Computed values

TbMgB4 [Cmmm]
functional: a learned potential, on a structure that the potential relaxed and DFT didn't
volume by a learned potential, on a structure that it relaxed and DFT didn't: 10.75 Å³ per atom
formation energy by a learned potential, on a structure that it relaxed and DFT didn't: -0.433 eV per atom
energy above rivals by a learned potential, on a structure that it relaxed and DFT didn't: 84 meV per atom

Ni4Be8Si [I4/m]
functional: r2SCAN, harmonic
lowest optical phonon at Γ (negative if imaginary) by r2SCAN: 187 cm⁻¹
highest phonon at Γ without the LO shift by r2SCAN: 601 cm⁻¹
lowest phonon among the waves that double the cell (negative if imaginary) by r2SCAN: 41 cm⁻¹
most imaginary phonon (negative, or 0 if there is none) by r2SCAN: 0 cm⁻¹
top of the phonon spectrum by r2SCAN: 632 cm⁻¹
mean phonon frequency by r2SCAN: 383 cm⁻¹

LiBa2Bi [Fm-3m]
functional: r2SCAN+rVV10
volume: 38.5 Å³/atom

SrThAsN [F-43m]
functional: r2SCAN+rVV10
density: 7.02 g/cm³
energy above competing phases: 155 meV/atom
cohesive energy: 5.52 eV/atom

HfZrTa2O9 [Pm]
functional: HSE06 hybrid DFT
volume: 14.0 Å³/atom

NdOF [F-43m]
functional: r2SCAN+rVV10
density: 6.76 g/cm³
energy above competing phases: 43 meV/atom
observed: NdOF (phase not stated): density 6.69 g/cm³

Ca3NdO4 [R-3m]
functional: r2SCAN meta-GGA
density: 4.77 g/cm³
energy above competing phases: 40 meV/atom
states at Fermi level: 0.12 per eV per atom

Sr2CuSi [R3m]
functional: first-order quasi-harmonic phonons in HSE06+D3 (with r2SCAN's k-mesh correction)
volume at 300 K with vibrations by HSE06: 30.52 Å³ per atom
share of the positive part of the expansion at 300 K that modes with a negative Grüneisen parameter cancel, by HSE06: 0.00 %

Ba3BiC3H3TeIF6 [P3], no spin
functional: rev-vdW-DF2
calculated band gap: 0.69 eV

ReIrSi3 [Pbcn]
functional: HSE06 hybrid DFT
calculated least direct gap: 1.10 eV

BaIn4Te7 [P4/mbm]
functional: r2SCAN+rVV10
density: 6.31 g/cm³
energy above competing phases: 121 meV/atom
cohesive energy: 3.14 eV/atom

PtS2 [P-3m1]
functional: HSE06+D3
net magnetic moment: 0.00 μB/atom

Cu3Mo2O9 [P-1]
functional: r2SCAN+U
calculated band gap: 2.10 eV

ThBi2 [P4/nmm], (111) surface
functional: r2SCAN+rVV10
surface energy: 0.86 J/m2

GeS2 [I-42d], temperature: 300
functional: HSE06 hybrid DFT
lattice thermal conductivity in its best direction at 300 K by the Boltzmann equation in HSE06: 8.95 W/(m K)
mean lattice thermal conductivity with one isotope of each element at 300 K by the Boltzmann equation in HSE06: 8.00 W/(m K)
share of the heat-carrying phonons' scattering that is by four-phonon collisions at 300 K by the Boltzmann equation in HSE06: 17.7 %
free path beyond which half of the heat is carried at 300 K by the Boltzmann equation in HSE06: 40.4 nm
lattice thermal conductivity along a at 300 K by the Boltzmann equation in HSE06: 7.20 W/(m K)
lattice thermal conductivity along b at 300 K by the Boltzmann equation in HSE06: 7.20 W/(m K)

SnGeSe2 [R3m], elements: metals
functional: HSE06+D3
energy of the cheapest swap of two unlike atoms: 0.06 eV